Computed values

Within r2SCAN+rVV10, SnBiSr₂Se₅ (space group Cmc2₁) is found to have an average volume per atom of 28.7 A^3/atom. CrMo₃W₆ (space group P2₁/m) was studied in r2SCAN, where its average volume per atom equals 15.4 A^3/atom.